{"compound": "AlAu4Mg3", "space_group": "#139", "method": "r2SCAN", "calculated bandgap energy [eV]": 0.00}
{"compound": "PtMnTe", "space_group": "#160", "method": "SOGGA", "D(E) averaged from about 0.4 eV below to about 0.4 eV above EF [states/eV per atom]": 0.310, "maximum local spin moment [μB]": 4.093}
{"compound": "Sc2Rh4Zn2B", "space_group": "I4/mmm", "method": "r2SCAN", "D(E) averaged from about 0.2 eV below to about 0.2 eV above EF [states/eV per atom]": 0.399}
{"compound": "LiTiSn2O6", "space_group": "I4/m", "method": "r2SCAN", "calculated bandgap energy [eV]": 0.00}
{"compound": "Al2CS", "space_group": "#166", "method": "optB88-vdW", "volume per atom [Å^3/atom]": 12.3}
{"compound": "Ga2Hf3", "space_group": "#127", "method": "r2SCAN+SOC", "D(E) averaged from about 0.2 eV below to about 0.2 eV above EF [states/eV per atom]": 1.000}
{"compound": "FeSi", "space_group": "Pm-3m", "system": "-0.5% uniaxial strain along [001]", "experiment": "FeSi (cubic): band gap 0.06 eV (approximate, at or below 100 K; gap disappears on warming)", "method": "HSE06", "calculated bandgap energy [eV]": 0.00}
{"compound": "Zn5CdGeO8", "space_group": "Immm", "method": "WC", "remark": "doubtful: it includes the strain energy of another functional's geometry", "ΔHf [eV per atom]": -1.36}
{"compound": "Zn2Hg3Mg2Te7", "space_group": "#160", "system": "-1.5% biaxial strain in the (10-10) plane", "method": "WC", "calculated direct band gap [eV]": 0.297}
{"compound": "Pt7Mo6", "space_group": "#166", "method": "HSE06", "ΔHf [eV per atom]": 0.04}
{"compound": "Al2Zn3Se6", "space_group": "#146", "method": "HSE06", "volume per atom [Å^3/atom]": 24.2}
{"compound": "AgNi4Ir", "space_group": "#156", "method": "PBEsol", "ΔHf [eV per atom]": 0.20}